DFT results

When a Ga atom (bonded to 4 O; 3.95 Å from the defect) at an O vacancy with one H 2.4 Å away (charge -1; as H on metal; the missing O was bonded to 2 Ga and 1 Zn; the metals nearest to the vacant site are Zn at 1.4 Å, Ga at 1.4 Å, Ga at 2.0 Å, Zn at 3.4 Å and Zn at 3.7 Å) in a-InGaZnO4 model prepared by cooling at 3 K/ps is calculated with r²SCAN (remark: such values missed their lab check; a learned potential made the glass; it may ionize in a larger cell; metals trap two of the electrons, and in HSE06 such forms are almost never as stable as charge +1), the C_Q (e²qQ/h) of ⁷¹Ga is -8.9 MHz and the EFG asymmetry parameter η is 0.37.